tetragonal Gd2Zn2SbAsO2 (P4mm)
functional: DFT-r2SCAN
size of the spin moment per gadolinium atom with spin-orbit interaction included: 6.83 Bohr magnetons